First-principles data

At the HSE06 + one-dimensional multiphonon theory level, the hydrogen–nitrogen complex (H_{i}–N_{i}) in monoclinic HfO2 (space group #14) (total magnetic moment 0 μB for q = 0 and 1 μB for q = -1) (remark: one charge is never the lowest (negative U); the host also self-traps holes; other routes probably dominate; such values missed their lab check badly, and real capture can be far faster) shows a hole capture cross section by direct multiphonon emission at 300 K for the defect in charge state -1 of 6.5e-19 cm², a hole capture cross section by direct multiphonon emission at 150 K for the defect in charge state -1 of 4.3e-19 cm², a hole capture cross section by direct multiphonon emission at 450 K for the defect in charge state -1 of 1.2e-18 cm², a direct multiphonon hole capture coefficient at 300 K for the defect in charge state -1 of 4.3e-12 cm³/s and a thermal activation energy of σp near 300 K, hole capture by the defect in charge state -1 of 0.03 eV.